Calculated properties

Calculations on CdZn<sub>2</sub>SeTe<sub>2</sub> [P3m1] with PBEsol yield a D<sub>calc</sub> of 5.695 g/cm^3, an average distance from each atom to its closest neighbor of 2.599 angstrom, an a of 4.283 angstrom, a c of 10.59 angstrom and a ⟨d<sub>NN</sub>⟩ (Cd site, 4-fold coordination) of 2.714 angstrom.

With PBEsol+DMFT, we obtain for VS<sub>2</sub> [P-3m1] (keeping the SeS<sub>2</sub> lattice) a largest persistent d-electron local moment in the paramagnet of 1.005 μ_B, a maximum short-time (τ = 0) d-shell moment of 1.927 μ_B and a quasiparticle mass renormalization of 1.960.